DFT results

Ru(cymene)(chd) adsorbed on Ru(0001), chd: 1,3-cyclohexadiene, cymene: p-cymene by rev-vdW-DF2 => shortest bond from adsorbate C to surface Ru 2.24 Å, shortest bond from adsorbate H to surface Ru 1.92 Å, longest Ru-C bond length within the adsorbate 2.32 Å, longest C-C bond length within the adsorbate 1.54 Å, C-H bond length within the adsorbate 1.15 Å
SiMe3(OMe) adsorbed on bare RuO2(110), adsorbed without dissociation, 0.85/nm² by r2SCAN+rVV10 (remark: the slab's magnetism is unchecked; the slab's magnetism is probably much exaggerated; at best metastable, as a reacted form is lower in r2SCAN+rVV10) => shortest bond from adsorbate C to surface Ru 2.59 Å, shortest bond from adsorbate O to surface Ru 2.18 Å, largest change in Si-O bond length on adsorption 0.061 Å, largest change in C-O bond length on adsorption 0.034 Å, largest change in Si-C bond length on adsorption -0.013 Å